## interstitial O near the interface of SiO2 on Si(001) (model 3), 0.1 Å into the Si from interface 1, bonded to 2 Si at charge 0, bonded to 2 Si at charge -2
HSE06 results
remark: one site in one model; one charge is only metastable; its rebonding leaves an atom further out short of a bond; this method missed its lab check; includes rebonding
E − Ev of Si for the vertical -1 → 0 transition: 0.16 eV
E_relax after vertical transition (-1 → 0): 3.68 eV
ΔQ (0/-1): 12.2 amu^½ Å

## interstitial Fe near the interface of Si4O5N2 on Si(001), 0.2 Å into the Si from interface 2, bonded to 1 N + 4 Si at charge +2, bonded to 1 N + 5 Si at charge -1
HSE06 results
remark: one site in one model; one charge is only metastable; includes a wider rearrangement of the stack; not converged with the cell's size; includes rebonding
E − Ev of Si for the vertical -1 → 0 transition: 0.89 eV
E_relax after vertical transition (-1 → 0): 1.09 eV
ΔQ (0/-1): 22.2 amu^½ Å